NbZr2Se6, Te-on-Se substitution (Te_Se) (next to 1 Nb and 2 Zr) in a sheet, 1 out of 18 | MS0 | work function: 5.09 eV
In2Co [Fddd], (010) surface, thickness t = 7.0 Å | HSEsol (remark: doubtful) | work function: 4.09 eV
CuIrRu [P4/nmm], (100) surface, thickness t = 10.7 Å | r2SCAN+D3(BJ)-ATM | work function: 4.58 eV
Cu5ScY4 [P4/mmm], (101) surface, thickness t = 13.3 Å | r2SCAN+SOC | work function: 3.41 eV
LaScNi2Si2 [P-3m1], (11-20) surface, 4.1 Å film | PBEsol | work function: 3.47 eV
Sc4S [R-3m], (10-11) surface, thickness t = 5.8 Å | HSE12s (remark: doubtful: the cells may differ in a second way, such as a distortion that only some of them made, so their differences needn't come from the stated change) | work function: 3.40 eV
MnCrV3 [Cmcm], (001) surface, thickness t = 6.1 Å | PBEsol | work function: 4.85 eV
AlPtCaSr [R3m], (11-20) surface, thickness t = 12.9 Å | HSE06 | work function: 3.09 eV
Nb2S [P4/nmm], (100) surface, thickness t = 8.3 Å | PBEsol | work function: 4.17 eV
SrHfIr2Al [I-4m2], (100) surface, 4.2 Å film | PBEsol | work function: 3.35 eV
Ir5Mn, (010) surface slab, approximately 11 Å thick, with Pt on the outermost Ir sites | r2SCAN (remark: doubtful) | work function: 5.30 eV
RhLaGe [I41md], (110) surface, thickness t = 4.6 Å | r2SCAN | work function: 3.05 eV